Calculated properties

| Crystal | Case | Theory | Remark | log10 of the Ru(0001)/SiOCH uptake rate ratio at 150 °C |
|---|---|---|---|---|
| clean Ru(0001) vs. methylated amorphous SiO2 as a proxy for SiOCH, with Si-CH3 and OH densities of 2.8 and 1.4 nm⁻² | initial uptake of tricarbonyl(trimethylenemethane)ruthenium after the inhibitor 2,2,6,6-tetramethyl-3,5-heptanedione (enol) (100 Pa; a full layer wherever it stays), precursor at 10 Pa | transition-state theory on r2SCAN+rVV10 (no better than guessing on published processes) | this method missed its lab check on sticking probabilities; first steps on ideal surfaces, not a film's selectivity; one patch of a glass that a learned potential made; the slab may have a lower form; this approach missed its lab check on selectivity; uptake on Ru(0001) is rough; uptake on SiOCH may be too low | -13.4 |